Computed values

* NaLaZr2O6 [Fm-3m]: DFT (r2SCAN) formation energy -3.33 eV per atom